Calculated properties

ωB97X-D3(BJ) run on entrance-channel complex of the gas-phase GaH(CH3)2 + AlH3 → GaH2(CH3) + AlH2(CH3) exchange reaction, spin singlet finished: r_Ga–C (bond cleaved in the reaction) = 1.96 Å, Ga-C Mayer bond order (bond broken by the reaction) = 1.07, r_Al–H (bond cleaved in the reaction) = 1.73 Å, Al-H Mayer bond order (bond broken by the reaction) = 0.52, Ga-H bond distance (bond that forms during the reaction) = 1.77 Å, MBO of the Ga–H bond that forms in the reaction = 0.41